Compound	Symmetry	System	Functional	ML force field W<sub>adh</sub> for the interface with Cu(001) (MLFF-optimised structure, not re-optimised by DFT) [J m⁻²]	Wetting ratio with the copper (001) surface predicted by a machine-learning force field on a geometry optimised by that force field and not by DFT
Al<sub>2</sub>Ni<sub>5</sub>Ti	Cmmm, #65	partner: Cu(001)	a learned potential, on a structure that it relaxed and DFT didn't	4.21	1.11